Computed values

Compound & Space group & Theory & Remark & B$_{0}$ [GPa] \\
\hline
Au$_{8}$Ag$_{3}$ & No. 12 & EAM (force field) & - & 154 \\
MgSnN$_{2}$ & No. 166 & DFT-r2SCAN & - & 177 \\
TiSiO$_{4}$ & No. 65 & AM05 & - & 253 \\
Fr$_{3}$RbAg$_{4}$ & No. 47 & DFT-PBEsol & - & 10 \\
Ta3Cu5 & Cmmm & PET-OMat-S (machine-learned potential) & doubtful: it relaxed to a cell whose proportions differ from the given one's by over 8% & 172 \\
Cs$_{2}$NaGaBr$_{6}$ & No. 225 & PET-MAD-S 1.6+D3(BJ) (machine-learned potential) & - & 21 \\
anti-Ruddlesden–Popper Ca$_{4}$As$_{2}$O & - & DFT-r2SCAN & - & 62 \\
Ba$_{2}$AuO$_{2}$I & No. 166 & DFT (LDA) & - & 51 \\